Simulation summary

The Al-H pair (Al_La–H_i) in hexagonal lanthanum sesquioxide was studied in DFT (r2SCAN), where its ε(+/-) − Ev equals 2.83 eV.